{"compound": "tetragonal hafnium germanate", "space_group": "I41/a, #88", "method": "DD-r2SCANH with spin-orbit coupling", "DD-r²SCANH Eg(min. direct) − Eg(fundamental) [eV]": 0.18}
{"compound": "normal spinel magnesium orthostannate", "method": "DD-r2SCANH with spin-orbit coupling", "DD-r²SCANH Eg(min. direct) − Eg(fundamental) [eV]": 0.00}
{"compound": "LiLuS2", "space_group": "R-3m", "method": "DD-r2SCANH with spin-orbit coupling", "DD-r²SCANH Eg(min. direct) − Eg(fundamental) [eV]": 1.24}
{"compound": "monoclinic rubidium dichromate", "space_group": "C2/c, #15", "method": "DD-r2SCANH with spin-orbit coupling", "DD-r²SCANH Eg(min. direct) − Eg(fundamental) [eV]": 0.02}
{"compound": "tetragonal Na6O5Zr", "space_group": "I4mm, #107", "method": "DD-r2SCANH with spin-orbit coupling", "DD-r²SCANH Eg(min. direct) − Eg(fundamental) [eV]": 0.00}
{"compound": "monoclinic Ba2HNbO6Sr", "space_group": "Cm, #8", "method": "DD-r2SCANH with spin-orbit coupling", "DD-r²SCANH Eg(min. direct) − Eg(fundamental) [eV]": 0.10}
{"compound": "trigonal cesium hafnium chloride", "space_group": "P-3m1, #164", "method": "DD-r2SCANH with spin-orbit coupling", "DD-r²SCANH Eg(min. direct) − Eg(fundamental) [eV]": 0.00}
{"compound": "orthorhombic indium(I) iodide", "space_group": "Cmcm, #63", "method": "DD-r2SCANH with spin-orbit coupling", "DD-r²SCANH Eg(min. direct) − Eg(fundamental) [eV]": 0.08}
{"compound": "tetragonal YLF", "space_group": "I41/a, #88", "method": "DD-r2SCANH with spin-orbit coupling", "DD-r²SCANH Eg(min. direct) − Eg(fundamental) [eV]": 0.00}
{"compound": "triclinic H4K5NO6", "space_group": "P1, #1", "method": "DD-r2SCANH", "DD-r²SCANH Eg(min. direct) − Eg(fundamental) [eV]": 0.00}
{"compound": "tetragonal BaBr2F2Pb", "space_group": "P4mm, #99", "method": "DD-r2SCANH with spin-orbit coupling", "DD-r²SCANH Eg(min. direct) − Eg(fundamental) [eV]": 0.10}
{"compound": "monoclinic CdCuGaS3", "space_group": "Cm, #8", "method": "DD-r2SCANH with spin-orbit coupling", "DD-r²SCANH Eg(min. direct) − Eg(fundamental) [eV]": 0.00}
{"compound": "NASICON-type sodium zirconium phosphate", "method": "DD-r2SCANH with spin-orbit coupling", "DD-r²SCANH Eg(min. direct) − Eg(fundamental) [eV]": 0.00}
{"compound": "trigonal AsCaHMg", "space_group": "P3m1, #156", "method": "DD-r2SCANH with spin-orbit coupling", "DD-r²SCANH Eg(min. direct) − Eg(fundamental) [eV]": 0.88}
{"compound": "monoclinic Mo2O8RbSb", "space_group": "C2/c, #15", "method": "DD-r2SCANH with spin-orbit coupling", "DD-r²SCANH Eg(min. direct) − Eg(fundamental) [eV]": 0.00}
{"compound": "trigonal AsBeHSr", "space_group": "P3m1, #156", "method": "DD-r2SCANH with spin-orbit coupling", "DD-r²SCANH Eg(min. direct) − Eg(fundamental) [eV]": 0.95}
{"compound": "Rb2Nb2OSe5", "space_group": "P21", "method": "DD-r2SCANH with spin-orbit coupling", "DD-r²SCANH Eg(min. direct) − Eg(fundamental) [eV]": 0.07}
{"compound": "trigonal Br3Cl3Cs2Ge2", "space_group": "P3m1, #156", "method": "DD-r2SCANH with spin-orbit coupling", "DD-r²SCANH Eg(min. direct) − Eg(fundamental) [eV]": 0.50}
{"compound": "Rb2LiPS4", "space_group": "C2/c", "method": "DD-r2SCANH with spin-orbit coupling", "DD-r²SCANH Eg(min. direct) − Eg(fundamental) [eV]": 0.00}
{"compound": "orthorhombic cesium tetrathiomolybdate", "space_group": "Pnma, #62", "method": "DD-r2SCANH with spin-orbit coupling", "DD-r²SCANH Eg(min. direct) − Eg(fundamental) [eV]": 0.00}
{"compound": "Cs2CaSnO4", "space_group": "I-4", "method": "DD-r2SCANH with spin-orbit coupling", "DD-r²SCANH Eg(min. direct) − Eg(fundamental) [eV]": 0.00}
{"compound": "Sr3Sc2O5I2", "space_group": "I213", "method": "DD-r2SCANH with spin-orbit coupling", "DD-r²SCANH Eg(min. direct) − Eg(fundamental) [eV]": 0.21}
{"compound": "hexagonal BaH6RbSc", "space_group": "P-6, #174", "method": "DD-r2SCANH with spin-orbit coupling", "DD-r²SCANH Eg(min. direct) − Eg(fundamental) [eV]": 0.36}
{"compound": "orthorhombic AsNaZn", "space_group": "Pnma, #62", "method": "DD-r2SCANH with spin-orbit coupling", "DD-r²SCANH Eg(min. direct) − Eg(fundamental) [eV]": 0.00}